Simulation summary

Calculations on BiO$_{6}$Ru$_{2}$Sc in R3 with r²SCAN (remark: doubtful: the average over energy may be far from the value at the Fermi level itself, and can even change the other way) yield a density of states N(E) averaged over approximately E$_{F}$ ± 0.4 eV of 0.662 states/eV per atom.
Calculations on gallium replacing tin (Ga$_{\mathrm{Sn}}$) in CuPd$_{9}$Sn$_{2}$ in P4/mmm (sublattice concentration 1/4) with GGA-PBEsol yield a density of states N(E) averaged over approximately E$_{F}$ ± 0.4 eV of 0.828 states/eV per atom.
With HSE06, we obtain for lutetium replacing platinum (Lu$_{\mathrm{Pt}}$) (next to 6 Te) in mitrofanovite Pt$_{3}$Te$_{4}$ (sublattice concentration 1/21) a density of states N(E) averaged over approximately E$_{F}$ ± 0.4 eV of 0.303 states/eV per atom.
Calculations on Pb substituting for Hf in Hf6CN in P-31c (1 in 24) with HSE03 yield a density of states N(E) averaged over approximately E$_{F}$ ± 0.4 eV of 0.514 states/eV per atom.